Computed values

(100)-oriented SrCa₂Zn₂ surface (I4/mmm), 4.9 Å slab
functional: HSE
work function φ: 2.3 eV

davemaoite (CaSiO₃) (Pm3̄m)
functional: LDA
longitudinal wave speed cL in a polycrystal: 10.53 km/s
speed of sound (shear waves, polycrystal): 6.332 km/s
Debye characteristic temperature from elastic data: 1008 K
measured: CaSiO3 (wollastonite, P-1): longitudinal speed of sound = 7.48 km/s, transverse speed of sound = 4.26 km/s, Debye temperature = 594 K (from elastic constants)

Si4C (C2)
functional: r²SCAN+D4+SOC
theoretical widest band gap in the vicinity of the Fermi level: 0.715 eV
theoretical energy separation between the highest filled and lowest empty states: 0.715 eV
measured: Si0.8C0.2 (alloy, amorphous): band gap = 2.0 eV (film, plasma-deposited from SiH4 and C2H4)

Li₃MgO (R3̄m)
functional: r²SCAN
lattice parameter a: 5.805 angstrom
lattice parameter c: 7.105 angstrom
density ρ: 1.469 g/cc
mean nearest-neighbour (NN) spacing: 2.222 angstrom
avg. distance from Mg to its 12 NNs: 2.902 angstrom

IrRh₃Cu₃ (P6₃/m), neutral iridium-site vacancy (VIr), 28 atoms per supercell
functional: r²SCAN
mean outward NN displacement Δr around the defect: -0.026 angstrom
maximum host-atom displacement Δr_max: 0.046 angstrom

GdP (Fm-3m), (110) surface, 10.0 Å film
functional: GGA-PBEsol
D(E) averaged from about 0.2 eV below to about 0.2 eV above EF: 0.285 states/eV per atom
maximum atom-resolved spin moment: 6.819 μB

SrMgZnGa₂ (I4̄m2), gallium-site cadmium (CdGa), 1 out of 10
functional: MACE-MPA-0 (machine-learned potential)
substitutional energy: 0.4 eV

(100)-oriented Co₂Pt₅Ni₃ surface (C2/m), 16.3 Å slab
functional: SOGGA
remark: doubtful: it includes the strain energy of another functional's geometry
specific surface energy: 2.7 J/m2

ScAsO₃ (R3m), neutral scandium-site vacancy (VSc), vs. pure elements, 35 atoms/cell
functional: HSE
remark: doubtful: it includes the strain energy of another functional's geometry
defect formation energy: 11.4 eV

SrMnCr₂O₈ (P3̄)
functional: GGA-PBEsol
remark: not the ground state
maximum atom-resolved spin moment: 3.753 μB

(112̄0)-oriented EuAl₂Ge₂ surface (P3̄m1), 6.3 Å slab
functional: HSE
theoretical band gap Eg: 0.0 eV

BaCu₂In (R3̄m), indium-site cadmium (CdIn), 1 out of 8
functional: r²SCAN
lattice parameter a: 4.521 angstrom
lattice parameter c: 17.00 angstrom
average of the 6 shortest interatomic distances from the doping site: 2.627 angstrom
volume change per atom: -0.260 %

Cs₃Ag₂Cl₃IBr (I4̄m2)
functional: HSE
remark: doubtful: the cell and its end members may not have kept one structure
mixing enthalpy with respect to I4/mmm Cs₃Ag₂Cl₃Br₂ and I4/mmm Cs₃Ag₂Cl₃I₂: -1.370 meV/atom

SrPb₄Se₅ (Immm)
functional: r²SCAN
E_f: -1.0 eV/atom

α-YC₂, carbon-site nitrogen (NC), 1 out of 16
functional: r²SCAN+rVV10
D(E) averaged from about 0.4 eV below to about 0.4 eV above EF: 0.240 states/eV per atom

GdCd₂ (P6/mmm), gadolinium-site lutetium (LuGd), dopant: Lu, 25%
functional: r²SCAN
D(E) averaged from about 0.4 eV below to about 0.4 eV above EF: 0.571 states/eV per atom
spin polarization ratio near the Fermi energy: 16.49 %
total spin magnetic moment of the cell: 23.46 μB
maximum atom-resolved spin moment: 7.483 μB

cubic perovskite KVF₃, neutral vanadium-site vacancy (v_V), vs. pure elements, 40 atoms/cell
functional: r²SCAN
remark: not the ground state; doubtful: the run may have ended in a false, metastable or unconverged electronic or spin state
defect formation energy: 1.0 eV

(100)-oriented Pd₆SnTe₂ surface (I4mm), 8.0 Å slab
functional: optB88-vdW
work function φ: 4.7 eV

CsGaBiH (P3m1)
functional: GGA-PBEsol
polycrystalline shear modulus in the Voigt-Reuss-Hill approximation: 12.94 GPa
E_Hill: 32.72 GPa
elastic constant C11: 54.91 GPa
elastic constant C12: 19.03 GPa
elastic constant C13: 11.83 GPa
elastic constant C33: 27.67 GPa

LaNiAu2 (Cmcm), (001) surface, 15.0 Å film
functional: HISS
remark: doubtful: it includes the strain energy of another functional's geometry
specific surface energy: 1.2 J/m2

(112̄0)-oriented TiNb₃CN₃ surface (R3m), 4.6 Å slab
functional: HSE03
remark: doubtful: it includes the strain energy of another functional's geometry
specific surface energy: 2.8 J/m2

MnCoGe (P6̄2m)
functional: GGA-PBEsol
remark: without LO-TO splitting
top zone-centre optical mode: 337 cm^-1

Sc2Te3 (R-3c)
functional: SCAN
theoretical band gap Eg: 0.6 eV

(100)-oriented TaB₂ surface (I4₁/amd), 7.9 Å slab
functional: r²SCAN
work function φ: 5.1 eV
measured: TaB2 (P6/mmm): work function = 4.09 eV (298 K)

(010)-oriented HfTa₂MoC₄ surface (C2/m), 7.9 Å slab
functional: GGA-PBEsol
work function φ: 4.0 eV

Pd₂AuSe₃ (P3̄m1), gold-site antimony (SbAu), 1 out of 6
functional: r²SCAN+SOC
D(E) averaged from about 0.4 eV below to about 0.4 eV above EF: 0.258 states/eV per atom

Co₂₆Pb (Fm3̄m)
functional: LDA
D(E) averaged from about 0.4 eV below to about 0.4 eV above EF: 1.235 states/eV per atom
spin polarization ratio near the Fermi energy: -55.24 %
maximum atom-resolved spin moment: 1.647 μB

SnGeSi₁₀ (P3m1), silicon-site aluminum (AlSi) (site 9 of 10), 1 out of 40
functional: GGA-PBEsol
remark: doubtful
substitutional energy: 0.4 eV

(100)-oriented CaIrNiP₂ surface (I4̄m2), 5.9 Å slab
functional: GGA-PBEsol
theoretical band gap Eg: 0.0 eV

L12 FePt₃, iron-site zirconium (ZrFe), 1 out of 8
functional: PBEsol+DMFT
remark: not the ground state
largest screened d-shell local moment in the paramagnetic phase: 2.949 μB
largest equal-time local magnetic moment of any d shell: 3.084 μB

TaV2Mn3 (P4/mmm), (110) surface, 8.2 Å film
functional: GGA-PBEsol
remark: doubtful
specific surface energy: 3.2 J/m2

(100)-oriented NbW₂Mo₄ surface (Fmmm), 6.3 Å slab
functional: GGA-PBEsol
work function φ: 4.1 eV